{"formula": "Li2Tl", "sg": "Cmcm", "case": "compare: mixture", "xc": "BEEF-vdW against the same mixture", "BEEF-vdW energy relative to the mixture of competing phases [meV atom⁻¹]": -1}
{"formula": "Be2VN3", "sg": "Cmc21", "case": "compare: mixture", "xc": "BEEF-vdW against the same mixture", "BEEF-vdW energy relative to the mixture of competing phases [meV atom⁻¹]": 63}
{"formula": "YB2C", "sg": "Pbam", "case": "compare: mixture", "xc": "BEEF-vdW against the same mixture", "BEEF-vdW energy relative to the mixture of competing phases [meV atom⁻¹]": -15}
{"formula": "NdH(BH4)2", "sg": "Cm", "case": "compare: mixture", "xc": "BEEF-vdW against the same mixture", "BEEF-vdW energy relative to the mixture of competing phases [meV atom⁻¹]": 33}
{"formula": "W2MoN2", "sg": "R-3m", "case": "compare: mixture", "xc": "BEEF-vdW against the same mixture", "BEEF-vdW energy relative to the mixture of competing phases [meV atom⁻¹]": 37}
{"formula": "KLiBe2H6", "sg": "C2", "case": "compare: mixture", "xc": "BEEF-vdW against the same mixture", "BEEF-vdW energy relative to the mixture of competing phases [meV atom⁻¹]": -12}
{"formula": "Mg3BN3 (magnesium boron nitride)", "sg": "P63/m", "case": "compare: mixture", "xc": "BEEF-vdW against the same mixture", "BEEF-vdW energy relative to the mixture of competing phases [meV atom⁻¹]": 56}
{"formula": "ordered K0.5Na2.5Bi", "sg": "P4/mmm", "case": "compare: mixture", "xc": "BEEF-vdW against the same mixture", "remark": "relaxed again to a volume 8% larger than its try's", "BEEF-vdW energy relative to the mixture of competing phases [meV atom⁻¹]": 10}